DFT results

compound, space group, theory, hole mass (harmonic mean over directions) [m_e], shear modulus (Hill average) [GPa], Young's modulus (Hill average) [GPa], highest zone-centre vibration of the computed cell [cm⁻¹], energy of mixing from Li2SrSe2 and Na2SrSe2 in the P-3m1 structure [meV/atom], Poisson's ratio (Hill average)
Sr2LiNa3Se4, "Cm, monoclinic", HSE06, 0.688, 19.06, 47.53, 304.0, 15.48, 0.247